DFT results

| Crystal | Case | Theory | Remark | Smallest Si-Ni spacing around the Si solute [Å] | Smallest Si-Al spacing around the Si solute [Å] | q_Bader of the Si solute [e] | Volume of the Voronoi polyhedron around the Si solute [Å^3] |
|---|---|---|---|---|---|---|---|
| Si substituting for Ni at the coincidence interface of NiAl(110) with O-terminated α-quartz SiO2(0001) | most stable site, one solute atom per 1.74 nm², matched at 15:8 surface cells, rotated by 30°, SiO2 strained by 2.9% and 0.8% | r2SCAN meta-GGA | an idealized interface, with no sites tried inside the SiO2; the partner has distorted | 2.32 | 2.65 | -0.18 | 15.2 |
| Si substituting for Al at the Σ3 (111)[1-10] symmetric tilt grain boundary in CsCl-type NiAl | most stable site, one solute atom per 0.57 nm² | r2SCAN meta-GGA | - | 2.33 | 2.88 | 0.25 | 12.0 |